{"formula": "wurtzite AlN", "sg": "P63mc", "case": "Si on Al's site next to a vacancy of N, charge -3, spin 1/2, about Cs symmetry, nucleus: Al with 4 N at 1.83 to 2.03 Å, 2.77 Å from the atom with the most spin", "xc": "r2SCAN on HSE06 geometries", "remark": "the sign means little, as η is near 1", "quadrupole coupling constant CQ(²⁷Al) [MHz]": 8.75}